First-principles data

Task: estimate the r2SCAN+rVV10 result for the P63mc ZnO (11-20)/F-43m AlP (110) interface.
Answer: interface separation energy 1.56 J/m², shortest nearest-neighbour distance across the interface 1.76 Å and interface dipole -0.58 eV

Q: What does r2SCAN+rVV10 give for the monolayer SnS2/Pd (100) interface?
A: The work of separation without relaxation is 2.034 J/m², the monolayer–substrate separation is 1.938 Å, the contact work function is 5.150 eV and the sheet-induced vacuum level shift is 0.154 eV.

Task: estimate the r2SCAN+rVV10 result for the Fm-3m TaN (100)/Fm-3m Cs2TeBr6 (100) interface.
Answer: shortest nearest-neighbour distance across the interface 2.61 Å and interface dipole -0.63 eV

Task: estimate the r2SCAN+rVV10 result for the Pnma LaGaO3 (110)/Fm-3m Li2O (111) interface.
Answer: interface separation energy 0.84 J/m², shortest nearest-neighbour distance across the interface 1.89 Å and interface dipole 0.55 eV